We ran DFT-r2SCAN on Ca2PdSn3 in Cm and found that its nearest-neighbour bond length d(Pd–Sn) is 2.66 Å, its nearest-neighbour bond length d(Ca–Pd) is 3.13 Å and its nearest-neighbour bond length d(Ca–Sn) is 3.30 Å.

When Fe2PdPt6 in C2/m is calculated with DFT-r2SCAN, the nearest-neighbour bond length d(Fe–Pt) is 2.69 Å, the nearest-neighbour bond length d(Pd–Pt) is 2.71 Å and the shortest Pt–Pt distance is 2.71 Å.

We ran DFT-r2SCAN on NaLuBeSe3 in Cmcm, #63 and found that its nearest-neighbour bond length d(Be–Se) is 2.22 Å, its nearest-neighbour bond length d(Lu–Se) is 2.76 Å and its nearest-neighbour bond length d(Na–Se) is 3.07 Å.

When Nb4ZnInC2 in P-6m2, #187 is calculated with DFT-r2SCAN, the nearest-neighbour bond length d(Nb–C) is 2.17 Å, the nearest-neighbour bond length d(Nb–Zn) is 2.85 Å and the nearest-neighbour bond length d(Nb–In) is 3.04 Å.

We ran DFT-r2SCAN on Cu4Zn5 in I4/mmm, #139 and found that its nearest-neighbour bond length d(Cu–Zn) is 2.55 Å.

We ran r2SCAN+U+rVV10 on LiMn3Cl8 in C2/m, #12 and found that its nearest-neighbour bond length d(Mn–Cl) is 2.36 Å and its nearest-neighbour bond length d(Li–Cl) is 2.53 Å.

When ThFe4Al8 in I4/mmm is calculated with DFT-r2SCAN, the shortest Fe–Fe distance is 2.50 Å, the nearest-neighbour bond length d(Fe–Al) is 2.55 Å and the nearest-neighbour bond length d(Th–Al) is 3.07 Å.

We ran r2SCAN+rVV10 on Gd3CI3 in P21/m, #11 and found that its nearest-neighbour bond length d(Gd–C) is 2.40 Å and its nearest-neighbour bond length d(Gd–I) is 3.09 Å.

When K3USb3Se8 in R-3m, #166 is calculated with r2SCAN+rVV10, the nearest-neighbour bond length d(U–Se) is 2.85 Å, the nearest-neighbour bond length d(Sb–Se) is 2.88 Å and the nearest-neighbour bond length d(K–Se) is 3.27 Å.

When Na2U2SiO8F2 in I41/amd is calculated with DFT-r2SCAN, the nearest-neighbour bond length d(Si–O) is 1.62 Å, the nearest-neighbour bond length d(U–O) is 1.82 Å, the nearest-neighbour bond length d(U–F) is 2.21 Å and the nearest-neighbour bond length d(Na–F) is 2.30 Å.

We ran DFT-r2SCAN on LaRuSn2 in Cmcm, #63 and found that its nearest-neighbour bond length d(Ru–Sn) is 2.76 Å and its nearest-neighbour bond length d(La–Ru) is 3.15 Å.

When Y4Sn2Ge in C2/m is calculated with DFT-r2SCAN, the nearest-neighbour bond length d(Y–Ge) is 2.83 Å and the shortest Sn–Sn distance is 3.01 Å.

We ran r2SCAN+rVV10 on C7H8AgN3O4 in P-1, #2 and found that its nearest-neighbour bond length d(O–H) is 1.00 Å, its nearest-neighbour bond length d(C–H) is 1.08 Å, its nearest-neighbour bond length d(O–N) is 1.24 Å, its nearest-neighbour bond length d(C–N) is 1.29 Å, its shortest C–C distance is 1.39 Å and its nearest-neighbour bond length d(Ag–N) is 2.18 Å.

We ran r2SCAN+rVV10 on K2InAs2 in C2/m, #12 and found that its shortest As–As distance is 2.54 Å, its nearest-neighbour bond length d(In–As) is 2.71 Å and its nearest-neighbour bond length d(K–As) is 3.16 Å.

When La5CoBi2 in Pbam, #55 is calculated with r2SCAN+rVV10, the nearest-neighbour bond length d(La–Co) is 2.47 Å and the nearest-neighbour bond length d(La–Bi) is 3.38 Å.

When NbAuIn2 in P4/mmm, #123 is calculated with DFT-r2SCAN, the nearest-neighbour bond length d(Au–In) is 2.98 Å and the nearest-neighbour bond length d(Nb–In) is 2.98 Å.

We ran DFT-r2SCAN on TiNiCu in Pnma, #62 and found that its shortest Cu–Cu distance is 2.48 Å and its nearest-neighbour bond length d(Ti–Ni) is 2.50 Å.

When Ti3Ga2N in P4132, #213 is calculated with DFT-r2SCAN, the nearest-neighbour bond length d(Ti–N) is 2.13 Å and the shortest Ga–Ga distance is 2.53 Å.

When K2TiSb2S6 in C2/m, #12 is calculated with r2SCAN+rVV10, the nearest-neighbour bond length d(Ti–S) is 2.46 Å, the nearest-neighbour bond length d(Sb–S) is 2.69 Å and the nearest-neighbour bond length d(K–S) is 3.13 Å.

When C18H10F8 in P-1, #2 is calculated with r2SCAN+rVV10, the nearest-neighbour bond length d(C–H) is 1.08 Å, the shortest C–C distance is 1.35 Å and the nearest-neighbour bond length d(C–F) is 1.35 Å.

When ScPd6Au2 in P42/mnm, #136 is calculated with DFT-r2SCAN, the nearest-neighbour bond length d(Pd–Au) is 2.78 Å and the nearest-neighbour bond length d(Sc–Pd) is 2.78 Å.

When CuInTiSe2S in Cmcm is calculated with DFT-r2SCAN, the nearest-neighbour bond length d(Cu–S) is 2.26 Å, the nearest-neighbour bond length d(Cu–Se) is 2.37 Å, the nearest-neighbour bond length d(Ti–S) is 2.54 Å and the nearest-neighbour bond length d(In–S) is 3.05 Å.

We ran DFT-r2SCAN on SrAgAlF6 in P-31c, #163 and found that its nearest-neighbour bond length d(Al–F) is 1.81 Å, its nearest-neighbour bond length d(Sr–F) is 2.46 Å and its nearest-neighbour bond length d(Ag–F) is 2.47 Å.

When Ta2Nb3W in Cmmm, #65 is calculated with DFT-r2SCAN, the nearest-neighbour bond length d(Nb–W) is 2.80 Å and the nearest-neighbour bond length d(Ta–Nb) is 2.82 Å.